Simulation summary

BaSrAuAg intermetallic in F-43m, #216 was studied in MS-PBEl, where its formation energy equals -0.44 eV/atom.

Within rev-vdW-DF2, PdCuAl2 intermetallic in P4/mmm, #123 is found to have a formation energy of -0.51 eV/atom.

Within r2SCAN+D3(BJ), HfTiSn2S4Se4 in P1 is found to have a formation energy of -0.98 eV/atom.

TaSi4C4Sn in P3m1, #156 was studied in GGA-PBEsol, where its formation energy equals 0.16 eV/atom.

In2GaAlN4 in Pm was studied in GGA-PBEsol, where its formation energy equals -0.41 eV/atom.

LaGaOSe2 in Pbcm, #57 was studied in MACE-MPA-0 (machine-learned potential), where its formation energy equals -1.85 eV/atom.

IrPt intermetallic in Pmma, #51 was studied in RPA@PBEsol (remark: doubtful: it includes the strain energy of another functional's geometry), where its formation energy equals 0.17 eV/atom.

Ge4S7Te in Pm was studied in HSE06+D3(BJ), where its formation energy equals -0.32 eV/atom.

cubic double perovskite Sr2AlNbO6 was studied in r²SCAN, where its formation energy equals -3.35 eV/atom.

PdMg5 in P-62m was studied in r²SCAN, where its formation energy equals -0.23 eV/atom.

Within GGA-PBEsol, SrZrCo2 intermetallic in P4/mmm, #123 is found to have a formation energy of 0.11 eV/atom.

Within r2SCAN+SOC, KTlTeSe4 in Cm, #8 (remark: doubtful: it includes the strain energy of another functional's geometry) is found to have a formation energy of -0.46 eV/atom.